Calculated properties

formula & space group & case & method & defect formation energy [eV] \\
\hline
Na16Hg3Te8 & I4/mmm & neutral vacancy on the tellurium sublattice, Te-rich conditions & r²SCAN+rVV10 & 3.67 \\
Li4ScHf2N5 & P21/m & neutral vacancy on the nitrogen sublattice, N-rich conditions & r²SCAN & 4.36 \\